Dissolved Cu in NbSi2 [P6222] (rich limits set by the pure elements or spontaneous vacancies, ignoring other compounds) was studied in r2SCAN meta-GGA (remark: this method missed its lab check; this route is in doubt), where its equilibrium activation energy Q for diffusion via Nb vacancies in the Nb-rich limit, measured from its lowest-energy site equals 11.54 eV and its activation energy for Nb-vacancy-mediated diffusion at equilibrium under Si-rich conditions, referenced to the most stable site equals 7.53 eV.
Within optB86b-vdW on r2SCAN geometries, Re in solid solution in columbium carbide (NbC) [Fm-3m] (Δμ_i ≤ 0 and vacancy E_f ≥ 0 as the only bounds on the rich limits, no limits from other compounds) (remark: the same calculation in r2SCAN missed its lab check; this route is in doubt) is found to have an equilibrium activation energy Q for diffusion via Nb vacancies in the Nb-rich limit, measured from its lowest-energy site of 7.80 eV and an activation energy for Nb-vacancy-mediated diffusion at equilibrium under C-rich conditions, referenced to the most stable site of 7.68 eV.
Within RPBE on r2SCAN geometries, dissolved Cr in Nb4N3 [I4/mmm] (rich limits set by the pure elements or spontaneous vacancies, ignoring other compounds) (remark: the same calculation in r2SCAN missed its lab check) is found to have an equilibrium activation energy Q for diffusion via Nb vacancies in the Nb-rich limit, measured from its lowest-energy site of 4.42 eV and an activation energy for Nb-vacancy-mediated diffusion at equilibrium under N-rich conditions, referenced to the most stable site of 3.04 eV.
Within optB86b-vdW on r2SCAN geometries, dissolved Sb in NbN [P-6m2] (rich limits set by the pure elements or spontaneous vacancies, ignoring other compounds) (remark: the same calculation in r2SCAN missed its lab check) is found to have an equilibrium activation energy Q for diffusion via Nb vacancies in the Nb-rich limit, measured from its lowest-energy site of 6.41 eV and an activation energy for Nb-vacancy-mediated diffusion at equilibrium under N-rich conditions, referenced to the most stable site of 3.74 eV.